Computed values

diffusion of the interstitial N along the Σ9 (221)[1-10] symmetric tilt grain boundary in CsCl-type RuAl by RPBE (remark: not checked against measurements) -> segregation energy relative to the same defect in bulk RuAl (negative = favourable) -0.65 eV